Computed values

* Nb$_{2}$S$_{3}$Se in P$\bar{6}$m2, hexagonal, neutral $\mathrm{Va_{S}}$ (site 1 of 3), 36-atom cell, chemical potentials of the pure elements: optB88-vdW (remark: doubtful: it includes the strain energy of another functional's geometry) energy of formation 2.69 eV
* Ti$_{3}$VO$_{8}$ in P1, triclinic, neutral vanadium self-interstitial, 36-atom cell, chemical potentials of the pure elements: r²SCAN (remark: doubtful: it includes the strain energy of another functional's geometry) energy of formation -1.57 eV
* Al4P3As in Amm2, neutral Al-on-As antisite, 32-atom cell, from the pure elements: MACE-MPA-0 (machine-learned potential) energy of formation 2.75 eV
* K in Im-3m, neutral K interstitial, 32-atom cell, from the pure elements: PET-OMAD-S (machine-learned potential) energy of formation 0.50 eV
* TaRu$_{3}$ in Pm$\bar{3}$m, cubic, neutral $\mathrm{Va_{Ta}}$, 32-site supercell, μ_Ta at the Ta-rich limit: r²SCAN (remark: doubtful: it includes the strain energy of another functional's geometry) energy of formation 4.28 eV
* PbCdSSe in R3m, rhombohedral, neutral $\mathrm{S_{Se}}$, 28-atom cell, chemical potentials of the pure elements: rev-vdW-DF2 energy of formation -0.25 eV
* Au$_{5}$Sn in R32, rhombohedral, neutral $\mathrm{Va_{Sn}}$, 24-site supercell, μ_Sn at the Sn-rich limit: GGA-PBEsol (remark: doubtful) energy of formation 1.36 eV
* SnSi4C5 in R3m, neutral C vacancy (site 4 of 5), 30-atom cell, from the pure elements: GGA-PBEsol (remark: doubtful: it includes the strain energy of another functional's geometry) energy of formation 4.13 eV